At the rev-vdW-DF2//r²SCAN+rVV10 level, the reaction PH3(g) → PH2* + H* (dissociative adsorption) at the two atoms of one dimer (bare Si and bare Si) on otherwise Br-passivated Si(001)-2×1 surface (lateral cell area of 2.36 nm²) (remark: r2SCAN+rVV10 missed its lab check on barriers) shows a surface reaction barrier from the adsorbed reactant, E_act of 0.65 eV, a transition-state energy relative to the separated reactants of -0.68 eV and a reverse activation energy of 1.57 eV.
According to ωB97X-D3(BJ), the addition reaction VOCl3 + NH3 → V(NH2)(OH)Cl3 in the gas phase has a V partial charge in the first reactant (Hirshfeld scheme) of 0.45 e, a length of the reacting H–N bond in the second reactant of 1.01 Å and a Mayer's bond order for the reacting hydrogen-nitrogen bond in the second-listed reactant of 1.00.
According to rev-vdW-DF2//r²SCAN+rVV10, the etch step *WO + *O → WO2(g) (the W is an adatom, and takes O from the terrace) on W(110) with 8.0×10¹⁴ cm⁻² O adsorbed on the terrace (A = 1.13 nm² per surface cell) (remark: not checked against measurements) has a forward activation energy of 0.32 eV, a backward barrier from the adsorbed product state of 0.21 eV and a highest overall barrier between any state and a later state, with the desorption step counted of 5.15 eV.
At the r²SCAN+rVV10 level, tetragonal (P42/nmc) HfO2 with Fe on 6.25% of the cation sites and compensating vacancies on 1.56% of the O sites (stress-free, one quasi-random Hf30Fe2O63 cell) (remark: not checked against measurements; the tetragonal cell is distorted, and is tetragonal only on average) shows a mean optical dielectric constant of 4.79.
According to r²SCAN on r²SCAN+rVV10 geometries, a C atom (in C5H14InO; bonded to 3 H and In; one of 2 alike) of reacted InMe2(OiPr) (turned into C5H14InO (with H from the slab, on O)) on silanol-terminated SiO2 (α-cristobalite, (101) face) with 4.9 single ≡Si–OH sites per nm² (areal coverage of 0.61 per square nanometer) (remark: other products may be lower) has a ground-state QTAIM charge of C of -0.40 e, a Bader charge on core-ionised C, counting the hole's positive charge of -1.21 e and a Bader electron gain ΔN of the adsorbate in response to core ionization (overestimates the transferred charge) of 0.09.
At the PBE0-D4//rev-vdW-DF2 level, the sublimation Zn2(S2CNEt2)4(s) → Zn2(S2CNEt2)4(g) (molecular crystal, space group P21/c, Z = 2 in the primitive cell) (remark: the same calculation in rev-vdW-DF2 missed its lab check on differences between like compounds) shows an energy of sublimation in the static-lattice approximation of 224.5 kJ mol⁻¹, an enthalpy of sublimation at 298 K of 220.3 kJ mol⁻¹ and a D4 term of the sublimation energy excluding zero-point and thermal effects of 219.9 kJ mol⁻¹.
According to r2SCAN, an In atom (bonded to 6 O at 2.05 to 2.41 Å) in indium gallium oxide (amorphous, 1 In per 2 Ga) (sample 1, generated by quenching, no defect introduced) (remark: such values missed their lab check, which had only other elements; a learned potential made the glass) has a nuclear quadrupole interaction constant C_Q(¹¹⁵In) of -328 MHz and a η (EFG) of 0.25.
At the RPBE//r²SCAN+rVV10 level, the reaction F(g) → F(surface) on initially unpassivated NiAl(110) with fluorine adsorbed to an areal density of 13.0 atoms/nm² (A = 0.92 nm² per surface cell) (remark: r2SCAN+rVV10 missed its lab check; a rebuilt layer, which a real surface needn't reach) shows a ΔE_r averaged over coverage from 0 to this value of -4.84 eV.
At the PBEsol level, perovskite SrTiO3:La,Al (1 La_Sr + 1 Al_Ti per 4 f.u.) (lowest-energy configuration found, (001) film under 0% biaxial strain, space group P1, pseudocubic axes with a ≤ b, single domain, constant strain, 0 K) (remark: the same calculation in r2SCAN+rVV10 missed its lab check; for one orientation of the dopants; the cell is polar, so this may be a frozen ferroelectric's response; omits the quantum motion that keeps real SrTiO3 non-polar) shows a ⟨ε_s⟩ of 115, a total (electronic + ionic) out-of-plane dielectric constant of 66.5, a static relative permittivity along the a axis of 127, a static permittivity in the b direction of 151 and a static relative permittivity along the c axis of 66.5.
At the r²SCAN on PBEsol geometries level, Ir interstitial at the (1/2)⟨110⟩ dislocation of 60° character in iridium (No. 225) (dislocation with b = 1/2⟨110⟩ lying along ⟨110⟩ in the (111) slip plane, defect–image distance 8.1 Å along the line) (remark: this method missed its lab check in other metals; may not be converged with the cell's size) shows an E_b to the dislocation, positive if attractive of 7.75 eV.
According to PBE0-D3(BJ)//ωB97X-D3(BJ), the gas-phase dissociation PH2(NHtBu) → PH2 + NHtBu (remark: not checked against measurements) has a BDE at 0 K of 2.95 eV.
According to ωB97M-V//ωB97X-D3(BJ), gaseous Mo(MeCp)(NO) (name: (methylcyclopentadienyl)(nitrosyl)molybdenum) (remark: a ground state's spin is unsure) has an E_el(S = 0) − E_el(S = 1) of 0.10 eV and a quintet–triplet electronic energy gap (E_Q − E_T) of 0.35 eV.
At the r²SCAN + transition-state theory level, oxygen vacancy in amorphous Ga–Zn–O (Ga:Zn = 1:1) (model 8 (162 atoms/cell)) (remark: a learned potential made the glass; not checked against measurements) shows a log₁₀ D_q (cm² s⁻¹), q = +2, at 100 °C of -29.6, a log₁₀ D_q (cm² s⁻¹), q = +2, at 200 °C of -23.2, a log₁₀ D_q (cm² s⁻¹), q = +2, at 300 °C of -19.1 and a log₁₀ D_q (cm² s⁻¹), q = +2, at 400 °C of -16.2.
According to r²SCAN-D4//ωB97X-D3(BJ), the unimolecular decomposition of SnCl3Br(g) to SnCl2Br(g) and Cl(g) (remark: not checked against measurements) has a BDE at 0 K of 3.44 eV.
According to r²SCAN with HSE06 band edges, a silver substitutional on aluminum (Ag(Al)) in wurtzite aluminum nitride (at the chemical-potential limit giving the lowest formation energy, Δμ(Ag) = 0 eV, Δμ(Al) = -2.23 eV (elemental references)) (remark: not converged with the cell's size; not checked against measurements) has an E_f(q = +2, E_F = E_VBM) of 5.13 eV, an E_f(q = +1, E_F = E_VBM) of 4.81 eV, an E_f(q = 0, E_F = E_VBM) of 6.07 eV, an E_f(q = -1, E_F = E_VBM) of 8.02 eV, an E_f(q = -2, E_F = E_VBM) of 10.76 eV and a defect formation energy at mid-gap of 5.17 eV.
At the r²SCAN+rVV10 level, Pca2₁ HfO2 with an uncompensated oxygen-vacancy concentration of 6.25% of the O sublattice (zero external stress, Hf32O60 periodic cell, one domain, index 1 for the long axis and 3 for the polar axis, pointing along P relative to fluorite) (remark: not checked against measurements) shows a d33 piezoelectric coefficient of -4.9 pm/V, a d31 piezoelectric coefficient of -1.4 pm/V, a d32 piezoelectric coefficient of -1.8 pm/V, a d15 piezoelectric coefficient of -1.3 pm/V, a d24 piezoelectric coefficient of 7.1 pm/V and a d33,f (clamped film, along c) of -6.01 pm/V.
At the PBE0-D3(BJ) level, gaseous In(NH2) shows an electric dipole moment of 0.14 D, a highest occupied molecular orbital (HOMO) energy of -6.47 eV, a computed HOMO–LUMO gap of 5.05 eV, a ZPVE of 59.6 kJ mol⁻¹, a S° at T = 298 K of 262 J/(mol K) and a harmonic frequency of the strongest IR band of 247 cm⁻¹.
According to a collision-limit estimate on ωB97M(2)//PBE0-D3(BJ), the gas-phase reaction Nb(iBu)Cl4 → NbCl4 + iBu (remark: not checked against measurements) has a log10 of the upper limit to the high-pressure-limit rate constant (s⁻¹) at 200 °C of 2.1, a log10 of the upper limit to the high-pressure-limit rate constant (s⁻¹) at 300 °C of 5.3 and a log10 of the upper limit to the high-pressure-limit rate constant (s⁻¹) at 400 °C of 7.5.
According to r²SCAN+rVV10, a free-standing (111) slab of polar orthorhombic (Pca21) Hf0.5Zr0.5O2 with 5 cation layers (polar axis: c, ordering: alternate Hf and Zr planes, adsorbate loading per face: 2 H2O per 45 Å²) (remark: not checked against measurements; sensitive to the arrangement of H) has a ΔE_vac (P+ surface minus P− surface) of -1.43 eV and an IP − IP_bare (each from the bulk valence band edge and averaged over both faces) of -0.11 eV.
At the HSE06 level, an antimony substitutional on molybdenum (Sb(Mo)) in 2H-molybdenum(IV) sulfide shows a minimum Sb–S interatomic distance in charge state 0 of 2.47 Å, a Δr(Sb) from the lattice site, q = 0 of 0.09 Å, a minimum Sb–S interatomic distance in charge state -1 of 2.47 Å and a Δr(Sb) from the lattice site, q = -1 of 0.06 Å.
According to transition-state theory on rev-vdW-DF2//r²SCAN+rVV10, the reaction [C6H5N]H* + Ti(NMe2)4 → [C6H5N]Ti(NMe2)3* + HNMe2 (Ti(NMe2)4 = tetrakis(dimethylamido)titanium) at a full inhibitor layer of aniline (bound by aniline + OH* → C6H6N* + H2O; 2.7 per nm²) on a-TiO2 with a surface OH coverage of 4.1 per nm² (1.46 nm² supercell, gas pressure 10 Pa) (remark: not checked against measurements; one patch of a glass that a learned potential made; with estimated vibrations) has a log₁₀ of the net reaction rate per surface site (s⁻¹) at 150 °C, side reactions ignored of -8.8, a log₁₀ of the net reaction rate per surface site (s⁻¹) at 250 °C, side reactions ignored of -8.4 and a log₁₀ of the net reaction rate per surface site (s⁻¹) at 350 °C, side reactions ignored of -8.1.
According to RPBE ΔSCF on r²SCAN+rVV10 geometries, a surface Co atom (bonded to 9 Co, and to 2 C and Co of the adsorbate; 0.3 Å above the adsorbate-free surface's top heavy atom) beside reacted CoCp2 (split into C10H8Co (on Co) and 2 × H (on Co)) on bare Co(0001) (coverage 1.19 per nm²) (remark: its lab check passed, but had no case like this; its calibration, in a metal, may not carry over; other products may be lower; about the mean of a spin-split line) has a Co 2p3/2 core-level binding energy relative to E_F (calibrated against one experimental peak) of 778.04 eV.
According to PBE0-D3(BJ)//ωB97X-D3(BJ), the gas-phase dissociative electron attachment e⁻ + HfCl(NH2)3 → HfCl(NH2)2⁻ + NH2 (remark: not checked against measurements) has a 0 K thermochemical threshold energy of 4.01 eV.
At the transition-state theory on HSE06-D3(BJ)//r²SCAN+rVV10 level, H2 adsorbed on a full inhibitor layer of acetic acid (bound by AcOH + OH* → C2H3O2* + H2O; 3.9 per nm²) on a-Ta2O5 with a surface OH coverage of 4.7 per nm² (1.27 nm² supercell, gas pressure 10 Pa) (remark: r2SCAN+rVV10 missed its lab check on layers' densities and losses; one patch of a glass that a learned potential made; the reference surface relaxed to a lower form; the slab has a lower form) shows a log10 of the equilibrium fractional coverage by the intact molecule at 250 °C, ignoring reactions of -7.5.
According to r²SCAN-D4//PBE0-D3(BJ), the gas-phase reaction Nb(NtBu)(OtBu)3 → Nb(NtBu)(OtBu)2 + OtBu (remark: not checked against measurements) has a DH_298 (bond dissociation enthalpy) of 442.9 kJ mol⁻¹.
At the CCSD(T)//PBE0-D3(BJ) level, the gas-phase reaction NbBr → Nb + Br (remark: not checked against measurements; spin-orbit coupling is treated only roughly) shows a DH_298 (bond dissociation enthalpy) of 374.7 kJ mol⁻¹.
At the PBE0-D3(BJ) level, the gas-phase reaction MoF6 + H2 → MoHF5 + HF shows a transition-state imaginary wavenumber (magnitude) of 945 cm⁻¹, a d‡(H···H), breaking bond of 0.952 Å, a d(Mo-F) of the breaking bond in the transition state of 2.107 Å, a forming F-H bond length in the transition state of 1.211 Å and a forming Mo-H bond length in the transition state of 1.877 Å.
At the transition-state theory on ωB97M-V//PBE0-D3(BJ) level, the gas-phase reaction ZrBr4 + H2S → ZrBr3(SH) + HBr (remark: not checked against measurements; the barrier from the reactants' complex may be much higher) shows a log10(k_obs/s⁻¹) under pseudo-first-order conditions, 100 Pa co-reactant, 200 °C of -4.4, a log10(k_obs/s⁻¹) under pseudo-first-order conditions, 100 Pa co-reactant, 300 °C of -3.0 and a log10(k_obs/s⁻¹) under pseudo-first-order conditions, 100 Pa co-reactant, 400 °C of -2.0.
At the PBEsol on rescaled r²SCAN geometries level, an isolated [010] wire in vacuum, 1.32 nm in diameter, of titanium disilicide (No. 70) (a < b < c setting, 81 atoms per wire unit cell, composition Ti27Si54, T = 300 K, transport along the wire axis) (remark: not checked against measurements; partly reconstructed from the ideal cut; the k-mesh may miscount a channel) shows a G_ball (ΔE_F = -0.2 eV) of 4.11 G₀, a G_ball (ΔE_F = -0.1 eV) of 3.91 G₀, a G_ball (ΔE_F = +0.1 eV) of 5.65 G₀ and a G_ball (ΔE_F = +0.2 eV) of 5.37 G₀.
According to r²SCAN ΔSCF on r²SCAN+rVV10 geometries, a C atom (bonded to 2 C and O, and to Ni of the surface) of intact adsorbed acetylacetone (enol) on clean (010)-oriented NiSi surface (Pnma convention, b shorter than a and c) (areal coverage of 0.89 per square nanometer) (remark: its lab check passed, but had no case like this; the thin slab distorts; the surface is metastable, as it has a lower form) has a C 1s core-level binding energy relative to E_F (calibrated against one experimental peak) of 286.22 eV.
At the r²SCAN+rVV10 level, polar orthorhombic (Pca21) HfO2 with Si on 6.25% of the cation sites ((001) film at -1% biaxial strain, one quasi-random Hf30Si2O64 cell) shows a mean atomic charge of Si from Bader analysis of 3.30 e, a mean atomic charge of Hf from Bader analysis of 2.73 e and a mean atomic charge of O from Bader analysis of -1.38 e.
According to RPBE, off-center O on the Rh site in rhodium aluminide (No. 221) (remark: not checked against measurements) has an E_f − E_f,min for O sites, Rh-rich limit bounded by zero native defect formation energy of 0.00 eV, an E_f − E_f,min for O sites, Al-rich limit bounded by zero native defect formation energy of 0.00 eV and a defect formation energy relative to the lowest-energy O site, with chemical potentials halfway between their extremes of 0.00 eV.